DFT results

johannsenite (CaMnSi2O6) by r2SCAN+U -> V_zz(Ca) -4.32 ×10²¹ V/m², quadrupole asymmetry parameter for calcium 0.91, absolute value of eQV_zz/h at the calcium nucleus 4.27 MHz, Ca NQR frequency ν_NQR (highest line) 0.833 MHz, V_zz(Mn) 1.47 ×10²¹ V/m², quadrupole asymmetry parameter for manganese 0.14
LiGeS2 [P-1, no. 2] by r2SCAN meta-GGA -> occupation n_4s per Ge atom 1.2, centroid of the occupied Ge 4s PDOS (E_VBM = 0) -9.40 eV, occupation n_4p per Ge atom 2.3, occupation n_3p per S atom 4.7, centroid of the occupied S 3p PDOS (E_VBM = 0) -2.15 eV
Hf2RuAu [P4/mmm, no. 123] by r2SCAN meta-GGA -> imaginary part of the interband dielectric function at 0.5 eV 40, imaginary part of the interband dielectric function at 0.75 eV 24, imaginary part of the interband dielectric function at 1 eV 33, imaginary part of the interband dielectric function at 1.25 eV 30, imaginary part of the interband dielectric function at 1.5 eV 24, imaginary part of the interband dielectric function at 2 eV 13
Na2Sn(CO3)(SO4) [P2_1/m, no. 11] by r2SCAN meta-GGA -> theoretical band gap 4.26 eV
LiTlPu2O8 [Cmmm, no. 65] by r2SCAN meta-GGA -> m*_h,∥c 2.1 m_0, effective mass of holes in the a direction 33 m_0, m_h* (∥ b) 33 m_0
Ca2Pd3Zn [R-3m, no. 166] by r2SCAN meta-GGA -> Pd–Zn nearest-neighbor distance 2.62 Å, Ca–Pd nearest-neighbor distance 3.01 Å
ScHf2Co2 [P4/mbm, no. 127] by r2SCAN meta-GGA -> Bader partial charge averaged over Sc sites 1.25 e, Bader partial charge averaged over Hf sites 1.12 e, Bader partial charge averaged over Co sites -1.74 e
Zn(BF4)2 [C2/m] by r2SCAN+rVV10 -> density of states effective mass for electrons 0.82 m_0, conduction-band effective DOS at 300 K 1.8e+19 cm^-3, energy difference between the first and second conduction bands 4.47 eV, effective mass of a hole (m*_h) 13 m_0, density of states effective mass of holes 18 m_0, valence-band effective DOS at 300 K 1.9e+21 cm^-3
LiAcPuTe3 [P21/m] by r2SCAN+rVV10 -> formation energy from the elements -1.53 eV atom⁻¹
Mg4Zn2In [R-3m, no. 166] by r2SCAN meta-GGA -> bare conduction-electron plasma energy E_p 6.67 eV, lowest-energy plasmon 11.26 eV, negative of the ratio of the real to the imaginary part of the permittivity at 633 nm 1.2, solar absorptivity of the opaque material 19 %, light transmittance τ_v of a 10 nm layer 17 %, width of the hyperbolic frequency range 0.00 eV
Fr3WF8 [I-42m, no. 121] by r2SCAN+U -> absolute local spin moment on W including SOC 0.51 μ_B, total m_s (with SOC) 0.99 μB per formula unit
C10H7Cl2NO [P-1] by r2SCAN+rVV10 shifted to the HSE06 gap -> direct absorption onset at α = 1 μm⁻¹ 3.37 eV, theoretical absorption onset energy minus bandgap 0.07 eV, direct absorption onset at α = 10 μm⁻¹ 3.66 eV, α at 589 nm (direct transitions only) 0.00 per μm, theoretical maximum power conversion efficiency of a 0.5 μm thick solar cell from direct absorption 1.7 %
CaCu5-type YCu5 [P6/mmm] by r2SCAN meta-GGA -> spectral reflectance R(λ) at 450 nm 51 %, spectral reflectance R(λ) at 550 nm 62 %, spectral reflectance R(λ) at 633 nm 67 %, spectral reflectance R(λ) at 650 nm 69 %
EuOsIrSi2 [I-4m2, no. 119] by r2SCAN meta-GGA -> abs. cross section per particle volume (small sphere in water, 400–700 nm) 16 μm²/μm³, abs. cross section per particle volume (small sphere in water, 700–1350 nm) 8.6 μm²/μm³
Y3IrO7 [Cmcm] by HSE06 hybrid DFT -> theoretical band gap 1.67 eV
SnSi2Te6 [C2/c, no. 15] by r2SCAN+rVV10 shifted to the HSE06 gap -> long-wavelength refractive index 3.92, ε_inf 15.4, RI at 589 nm 4.02, birefringence Δn at long wavelengths 0.745, double refraction for 589 nm light 0.690, direct absorption onset at α = 1 μm⁻¹ 0.89 eV